Simulation summary

Q: What does LDA on r2SCAN+rVV10 geometries give for La-doped 180° (010) domain wall (La on the Zr site) in the polar orthorhombic Pca2_1 phase of ZrO<sub>2</sub> (DW type: tetragonal pattern conserved with no polar-layer offset, charge: -1, defect position in nonpolar parent cell: (0, 0, 0), DW area per defect: 54 Å²) (remark: not checked against measurements; the wall slides freely from some places; uncorrected for its images' field, which can attract the wall)?
A: The defect–domain-wall binding energy (positive = attractive) is 0.279 eV.

Task: estimate the HSE06 on r2SCAN+rVV10 geometries result for Yb in place of Li at the 180° domain wall on (11-20) in R3c LiNbO3 (the Y wall, charge +2, defect at (0.25, 0.25, 0.25) of the non-polar parent's rhombohedral cell, one defect per 82 Å² of wall) (remark: not checked against measurements; uncorrected for its images' field, which can attract the wall).
Answer: defect–domain-wall binding energy (positive = attractive) 0.027 eV and defect energy offset between the two domains, magnitude 0.002 eV

Q: What does LDA on r2SCAN+rVV10 geometries give for a pair of scandium atoms replacing aluminum at the 180-degree domain wall on (10-10) in wurtzite AlN (m-plane IDB*, defect in the 0 charge state at (0.333, 0.667, 0) + (-0.333, 0.333, 0.5), nonpolar parent setting, areal density 1/(93 Å²)) (remark: not checked against measurements)?
A: The defect–domain-wall binding energy (positive = attractive) is 0.069 eV and the defect energy offset between the two domains, magnitude is 0.001 eV.

Q: What does HSE06 on r2SCAN+rVV10 geometries give for Sc-doped 180° (100) domain wall (Sc on the Hf site) in the polar orthorhombic Pca2_1 phase of HfO<sub>2</sub> (DW type: tetragonal pattern conserved with no polar-layer offset, charge: -1, defect position in nonpolar parent cell: (0, 0, 0), DW area per defect: 51 Å²) (remark: not checked against measurements; the fixed cell favours places midway through a step; uncorrected for its images' field, which can attract the wall)?
A: The defect–domain-wall binding energy (positive = attractive) is 0.008 eV.

Q: What does LDA on r2SCAN+rVV10 geometries give for Si in place of Al paired with C in place of N at the 180° domain wall on (10-10) in wurtzite AlN (the zigzag inversion boundary IDB*, charge 0, defect at (0.333, 0.667, 0) and (-0.333, 0.333, 0) of the non-polar parent's cell, one defect per 93 Å² of wall) (remark: not checked against measurements)?
A: The defect–domain-wall binding energy (positive = attractive) is 0.055 eV and the defect energy offset between the two domains, magnitude is 0.000 eV.

Task: estimate the LDA on r2SCAN+rVV10 geometries result for a vacancy on the O sublattice at the 180° ferroelectric domain wall on (100) in polar orthorhombic (Pca2₁) HfO<sub>2</sub> (with the tetragonal pattern reversed and the polar layers in register, charge +2, defect at (0.25, 0.25, 0.25) of the non-polar parent's cell, 4-fold O site, one defect per 51 Å² of wall) (remark: not checked against measurements; the wall slides freely from some places; uncorrected for its images' field, which can attract the wall).
Answer: defect–domain-wall binding energy (positive = attractive) 0.299 eV

Task: estimate the HSE06 on r2SCAN+rVV10 geometries result for C-for-N substitution at the (11-20) 180° domain wall of wurtzite-structure AlN (wall: armchair IDB, defect charge: -1, wall area per defect: 107 Å²) (remark: not checked against measurements; uncorrected for its images' field, which can attract the wall).
Answer: defect–domain-wall binding energy (positive = attractive) -0.006 eV and defect energy offset between the two domains, magnitude 0.000 eV

Task: estimate the r2SCAN on r2SCAN+rVV10 geometries result for an Si_Hf + V_O complex at the (010)-plane 180° domain wall in Pca2₁ orthorhombic HfO<sub>2</sub> (tetragonal distortion in antiphase across a Pbca-like boundary, polar layers not offset, net charge 0, pair at nonpolar parent coordinates (0, 0, 0) and (0.25, -0.25, -0.25), O site of coordination number 3, 53 Å² of boundary per pair) (remark: not checked against measurements; the defect partly reverses its neighbours).
Answer: defect–domain-wall binding energy (positive = attractive) -0.023 eV and defect energy offset between the two domains, magnitude 0.038 eV

Task: estimate the r2SCAN on r2SCAN+rVV10 geometries result for an interstitial O at the 180° domain wall on (010) in polar orthorhombic (Pca21) Hf0.5Zr0.5O2 (opposite sign of tetragonal distortion in the two domains, no polar-layer offset, local Pbca structure, cations layered along [001], defect of charge -2 at fractional coordinates (0.5, 0, 1) of the paraelectric parent, wall area 53 Å² per defect) (remark: not checked against measurements; the defect partly reverses its neighbours; the defect changes its form as the wall passes; a layer can be half reversed, so the wall's places are only nominal; the extra O can hold its layer partly reversed; uncorrected for its images' field, which can attract the wall).
Answer: defect–domain-wall binding energy (positive = attractive) 0.022 eV

Q: What does HSE06 on r2SCAN+rVV10 geometries give for Y-doped 180° (010) domain wall (Y on the Hf site) in the polar orthorhombic Pca2_1 phase of Hf<sub>0.5</sub>Zr<sub>0.5</sub>O<sub>2</sub> (opposite sign of tetragonal distortion in the two domains, no polar-layer offset, local Pbca structure, cations layered along [001], defect of charge -1 at fractional coordinates (0, 0, 0) of the paraelectric parent, wall area 53 Å² per defect) (remark: not checked against measurements; uncorrected for its images' field, which can attract the wall)?
A: The defect–domain-wall binding energy (positive = attractive) is 0.045 eV and the defect energy offset between the two domains, magnitude is 0.001 eV.

Q: What does r2SCAN on r2SCAN+rVV10 geometries give for tetragonal BaTiO<sub>3</sub> with La replacing Ba at the 180° domain wall on (100) (film lattice parameters a and b pinned to SrTiO<sub>3</sub>, defect charge +1, on site (0, 0, 0) of the non-polar prototype cell, one defect in every 65 Å² of wall plane) (remark: not checked against measurements; the defect partly reverses its neighbours; uncorrected for its images' field, which can attract the wall)?
A: The defect–domain-wall binding energy (positive = attractive) is 0.001 eV and the defect energy offset between the two domains, magnitude is 0.000 eV.

Q: What does r2SCAN on r2SCAN+rVV10 geometries give for W-doped 180° (010) domain wall (W on the Zr site) in the polar orthorhombic Pca2_1 phase of ZrO<sub>2</sub> (opposite tetragonal-mode signs in the two domains, no polar-layer offset (locally Pbca), q = +2, defect at nonpolar parent coordinates (0, 0, 0), 54 Å² of DW per defect) (remark: not checked against measurements; uncorrected for its images' field, which can attract the wall)?
A: The defect–domain-wall binding energy (positive = attractive) is -0.011 eV and the defect energy offset between the two domains, magnitude is 0.001 eV.

Q: What does PBEsol on r2SCAN+rVV10 geometries give for a missing O atom at the 180° domain boundary on (100) in tetragonal PbTiO<sub>3</sub> (film lattice parameters a and b pinned to SrTiO<sub>3</sub>, defect charge +2, on site (0.5, 0, 0.5) of the non-polar prototype cell, one defect in every 65 Å² of wall plane) (remark: not checked against measurements; uncorrected for its images' field, which can attract the wall)?
A: The defect–domain-wall binding energy (positive = attractive) is 0.222 eV and the defect energy offset between the two domains, magnitude is 0.000 eV.

Q: What does r2SCAN+rVV10 give for Ta-doped 180° (010) domain wall (Ta on the Hf site) in the polar orthorhombic Pca2_1 phase of HfO<sub>2</sub> (opposite tetragonal-mode signs in the two domains, no polar-layer offset (locally Pbca), q = +1, defect at nonpolar parent coordinates (0, 0, 0), 53 Å² of DW per defect) (remark: not checked against measurements; uncorrected for its images' field, which can attract the wall)?
A: The defect–domain-wall binding energy (positive = attractive) is -0.004 eV and the defect energy offset between the two domains, magnitude is 0.000 eV.

Q: What does PBEsol on r2SCAN+rVV10 geometries give for Be-for-Al substitution at the (11-20) 180° domain wall of wurtzite-structure AlN (wall: armchair IDB, defect charge: -1, wall area per defect: 107 Å²) (remark: not checked against measurements; uncorrected for its images' field, which can attract the wall)?
A: The defect–domain-wall binding energy (positive = attractive) is 0.117 eV and the defect energy offset between the two domains, magnitude is 0.000 eV.

Q: What does HSE06 on r2SCAN+rVV10 geometries give for F-doped 180° (010) domain wall (F on the O site) in the polar orthorhombic Pca2_1 phase of HfO<sub>2</sub> (local Pbca stacking, sign-flipped tetragonal mode, zero polar-layer offset, charge state +1, defect at x = 0.25, y = 0.25, z = 0.25 in the nonpolar parent cell, O site of coordination number 4, 53 Å² of wall per defect) (remark: not checked against measurements; uncorrected for its images' field, which can attract the wall)?
A: The defect–domain-wall binding energy (positive = attractive) is 0.000 eV and the defect energy offset between the two domains, magnitude is 0.001 eV.

Q: What does PBEsol on r2SCAN+rVV10 geometries give for Fe in place of Ti paired with a vacancy of O at the 180° domain wall on (100) in tetragonal BaTiO3 (with a and b clamped to SrTiO3, charge +1, defect at (0.5, 0.5, 0.5) and (0.5, 0.5, 0) of the non-polar parent's cell, one defect per 65 Å² of wall) (remark: not checked against measurements; the defect partly reverses its neighbours; uncorrected for its images' field, which can attract the wall)?
A: The defect–domain-wall binding energy (positive = attractive) is 0.029 eV and the defect energy offset between the two domains, magnitude is 0.023 eV.

Q: What does PBEsol on r2SCAN+rVV10 geometries give for Si-for-Al substitution at the (10-10) 180° domain wall of wurtzite-structure AlN (inversion domain boundary of zigzag IDB* type, charge state +1, wall area per defect 93 Å²) (remark: not checked against measurements; uncorrected for its images' field, which can attract the wall)?
A: The defect–domain-wall binding energy (positive = attractive) is 0.091 eV and the defect energy offset between the two domains, magnitude is 0.000 eV.

Task: estimate the LDA on r2SCAN+rVV10 geometries result for tetragonal BaTiO<sub>3</sub> with Na replacing Ba at the 180° domain wall on (100) (film lattice parameters a and b pinned to SrTiO<sub>3</sub>, defect charge -1, on site (0, 0, 0) of the non-polar prototype cell, one defect in every 65 Å² of wall plane) (remark: not checked against measurements; the defect partly reverses its neighbours; uncorrected for its images' field, which can attract the wall).
Answer: defect–domain-wall binding energy (positive = attractive) 0.000 eV and defect energy offset between the two domains, magnitude 0.000 eV

Task: estimate the PBEsol on r2SCAN+rVV10 geometries result for an Ca_Hf + V_O complex at the (010)-plane 180° domain wall in Pca2₁ orthorhombic Hf<sub>0.5</sub>Zr<sub>0.5</sub>O<sub>2</sub> (with the tetragonal pattern reversed and the polar layers in register, which is locally Pbca, cations ordered in planes that alternate along c, charge 0, defect at (0, 0, 0) and (0.25, -0.25, 0.25) of the non-polar parent's cell, 3-fold O site, one defect per 53 Å² of wall) (remark: not checked against measurements).
Answer: defect–domain-wall binding energy (positive = attractive) 0.084 eV and defect energy offset between the two domains, magnitude 0.000 eV

Task: estimate the HSE06 on r2SCAN+rVV10 geometries result for a pair of scandium atoms replacing gallium at the 180-degree domain wall on (10-10) in wurtzite GaN (m-plane IDB*, defect in the 0 charge state at (0.333, 0.667, 0) + (-0.667, -0.333, 0), nonpolar parent setting, areal density 1/(99 Å²)) (remark: not checked against measurements).
Answer: defect–domain-wall binding energy (positive = attractive) 0.107 eV and defect energy offset between the two domains, magnitude 0.000 eV

Task: estimate the r2SCAN+rVV10 result for Sc_Al–O_N pair at the 180° (10-10) domain wall in wurtzite AlN (m-plane IDB*, defect in the +1 charge state at (0.333, 0.667, 0) + (0.333, 0.667, 0.5), nonpolar parent setting, areal density 1/(93 Å²)) (remark: not checked against measurements; uncorrected for its images' field, which can attract the wall).
Answer: defect–domain-wall binding energy (positive = attractive) 0.136 eV and defect energy offset between the two domains, magnitude 0.293 eV

Task: estimate the HSE06 on r2SCAN+rVV10 geometries result for W-doped 180° (100) domain wall (W on the Hf site) in the polar orthorhombic Pca2_1 phase of Hf<sub>0.5</sub>Zr<sub>0.5</sub>O<sub>2</sub> (with the tetragonal pattern reversed and the polar layers in register, cations ordered in planes that alternate along c, charge +2, defect at (0, 0, 0) of the non-polar parent's cell, one defect per 51 Å² of wall) (remark: not checked against measurements; uncorrected for its images' field, which can attract the wall).
Answer: defect–domain-wall binding energy (positive = attractive) 0.170 eV and defect energy offset between the two domains, magnitude 0.010 eV

Q: What does r2SCAN+rVV10 give for potassium substituted for lithium at the 180° domain wall on the (11-20) plane of LiNbO<sub>3</sub> (space group R3c) (Y wall, defect charge 0, fractional position (0.25, 0.25, 0.25) in the non-polar parent's rhombohedral cell, areal density one defect per 82 Å²) (remark: not checked against measurements)?
A: The defect–domain-wall binding energy (positive = attractive) is 0.128 eV and the defect energy offset between the two domains, magnitude is 0.000 eV.

Q: What does LDA on r2SCAN+rVV10 geometries give for a vacancy on the O sublattice at the 180° ferroelectric domain wall on (100) in polar orthorhombic (Pca2₁) ZrO<sub>2</sub> (with the tetragonal pattern reversed and the polar layers in register, charge 0, defect at (0.25, 0.75, 0.25) of the non-polar parent's cell, 3-fold O site, one defect per 51 Å² of wall) (remark: not checked against measurements; the wall slides freely from some places)?
A: The defect–domain-wall binding energy (positive = attractive) is 0.342 eV.

Task: estimate the r2SCAN on r2SCAN+rVV10 geometries result for the Mg–Hf pair replacing two host Al atoms at the 180° domain wall lying in the (11-20) plane of wurtzite (P6_3mc) AlN (armchair IDB, q = 0, defect sites (0.333, 0.667, 0) and (-0.667, -0.333, 0) in the nonpolar reference cell, 1 complex per 107 Å² of boundary) (remark: not checked against measurements).
Answer: defect–domain-wall binding energy (positive = attractive) -0.009 eV and defect energy offset between the two domains, magnitude 0.000 eV

Task: estimate the r2SCAN on r2SCAN+rVV10 geometries result for Mg-for-Al substitution at the (11-20) 180° domain wall of wurtzite-structure AlN (wall: armchair IDB, defect charge: -1, wall area per defect: 107 Å²) (remark: not checked against measurements; uncorrected for its images' field, which can attract the wall).
Answer: defect–domain-wall binding energy (positive = attractive) 0.019 eV and defect energy offset between the two domains, magnitude 0.000 eV

Task: estimate the HSE06 on r2SCAN+rVV10 geometries result for a proton bound to O at the 180° domain wall on (100) in tetragonal PbTiO3 (film lattice parameters a and b pinned to SrTiO<sub>3</sub>, defect charge +1, on site (0.5, 0.5, 0) of the non-polar prototype cell, one defect in every 65 Å² of wall plane) (remark: not checked against measurements; uncorrected for its images' field, which can attract the wall).
Answer: defect–domain-wall binding energy (positive = attractive) 0.191 eV and defect energy offset between the two domains, magnitude 0.002 eV

Q: What does r2SCAN on r2SCAN+rVV10 geometries give for Cr in place of Ga at the 180° domain wall on (10-10) in wurtzite GaN (the zigzag inversion boundary IDB*, charge 0, one defect per 99 Å² of wall) (remark: not checked against measurements)?
A: The defect–domain-wall binding energy (positive = attractive) is 0.263 eV and the defect energy offset between the two domains, magnitude is 0.000 eV.

Task: estimate the PBEsol on r2SCAN+rVV10 geometries result for a vacancy of O at the 180° domain wall on (11-20) in R3c LiNbO3 (Y wall, defect charge +2, fractional position (0.875, 0.25, 0.625) in the non-polar parent's rhombohedral cell, areal density one defect per 82 Å²) (remark: not checked against measurements; uncorrected for its images' field, which can attract the wall).
Answer: defect–domain-wall binding energy (positive = attractive) 0.112 eV and defect energy offset between the two domains, magnitude 0.001 eV

Q: What does r2SCAN on r2SCAN+rVV10 geometries give for V_N at a (10-10) 180° domain wall in wurtzite GaN (inversion domain boundary of zigzag IDB* type, charge state +3, wall area per defect 99 Å²) (remark: not checked against measurements; uncorrected for its images' field, which can attract the wall)?
A: The defect–domain-wall binding energy (positive = attractive) is 0.459 eV and the defect energy offset between the two domains, magnitude is 0.000 eV.

Q: What does r2SCAN+rVV10 give for the Y_Hf defect at the head-to-tail 90° (011) domain wall in Pca21 HfO<sub>2</sub> (twin by axis permutation (a,c,b), exchanging b and c, net defect charge -1, position (0.5, 0.5, 0) in the nonpolar prototype cell, A<sub>wall</sub> = 74 Å² per defect) (remark: not checked against measurements; the periodic cell distorts the wall's potential step; the wall slides freely from some places; uncorrected for its images' field, which can attract the wall)?
A: The defect–domain-wall binding energy (positive = attractive) is 0.106 eV.